First-principles data

* Mn-substituted GaAs (F-43m, 3.12% Mn occupancy on the Ga site, 6.9×10²⁰ cm⁻³), neutral dopants in a periodic supercell, lattice constants fixed at the undoped r2SCAN values, -43m site symmetry, without SOC: r2SCAN (remark: not checked against measurements) Mn share of the CB edge 0.2 %, spin splitting at the bottom of the conduction band (E_minority − E_majority) 0.006 eV